First-principles data

Pb3Sb2O8 (C2/m), +3% biaxial strain in the (001) plane, other dimensions held | HSE | theoretical Eg (direct) 3.442 eV
BaBi2O4 (Fd-3m), on the lattice of BaLu2O4 | TASK | theoretical Eg (direct) 2.531 eV
zinc molybdenum oxide Zn2MoO4 (C2/c) | r²SCAN | theoretical Eg (direct) 0.794 eV
C26H18Se2 (P-1), at 2 GPa | DFT-LDA | theoretical Eg (direct) 1.805 eV
sodium silver gallium chloride NaAg2GaCl6 (R3) | DD-PBE0 | theoretical Eg (direct) 4.198 eV
21H-silicon carbide (P3m1), (0001) plane strained biaxially by +2% | HSE | theoretical Eg (direct) 3.662 eV | direction-averaged hole mass mh (harmonic mean) 0.542 m0 | strain energy 15.47 meV atom⁻¹ | mean in-plane stress (negative in compression) 11.60 GPa [experiment: unstrained SiC (3C, F-43m): smallest direct gap 6.0 eV (298 K); unstrained SiC (α, P63mc): hole mass 1 m_e (weighted average)]
scandium indium gallium nitride Sc4In2GaN7 (I4mm) | GGA-PBEsol (remark: doubtful: the gap is so narrow that the bands may be crossed or inverted) | theoretical Eg (direct) 0.225 eV
LiSn2Cl5 (P1) | HSE12 | theoretical Eg (direct) 3.804 eV
PbO2 (lead(IV) oxide) (I41/amd), (100) plane strained biaxially by +3% | HSEsol (remark: doubtful) | theoretical Eg (direct) 1.144 eV
SiGe5O12 (Cm), at 1.5 GPa | GW (G0W0@HSE06) | theoretical Eg (direct) 7.303 eV
CaO2 (calcium peroxide) (C2/c) | GW (G0W0@PBE) | theoretical Eg (direct) 6.123 eV
Al6GaP4As3 (R3m) | HSE | theoretical Eg (direct) 2.680 eV